Simulation summary

When VMoC (P3m1) (+1% biaxial strain in the (11-20) plane) is calculated with GGA-PBE, the volume per atom is 12 Å³ per atom.